{"compound": "rhodium metal", "space_group": "Fm-3m", "system": "Mn solute atom at the (111) surface, surface: vicinal (332) (unreconstructed), step: B (close-packed, triangular microfacet), terrace width: 12.3 Å, line density: 1 Mn/8.0 Å of step, site: substitutional Mn_Rh in the step edge", "method": "PBEsol", "remark": "converged only to about 0.04 eV", "work-function shift Δφ with respect to the clean surface [eV]": 0.01}